Simulation summary

formula & space group & case & functional & remark & relative energy of the true interstitial configuration, referenced to the most stable configuration with the atom on a host site [eV] \\
\hline
WN (tungsten nitride) & Pm-3m & osmium hopping between interstitial positions & RPBE on r2SCAN geometries & not checked against measurements; a lower, disordered structure isn't counted & 0.32 \\
Ta4N5 (tantalum nitride) & I4/m & antimony hopping between interstitial positions & RPBE on r2SCAN geometries & not checked against measurements; a lower, disordered structure isn't counted & 0.82 \\